Calculated properties

a T-phase (P42/nmc) Hf$_{0.5}$Zr$_{0.5}$O$_{2}$ (100) film with 8 layers of metal ions and vacuum on both sides (indexed on a 3.6 × 3.6 × 5.2 Å cell, Hf and Zr in alternate planes, with 3 HF taken up on each face per 37 Å² cell) was studied in PBEsol on r²SCAN+rVV10 geometries (remark: not checked against measurements; the bare film is only metastable; it may have no barrier to the lower form; only metastable), where its E$_{ads}$ per HF on the clean slab (negative if exothermic) equals -1.847 eV.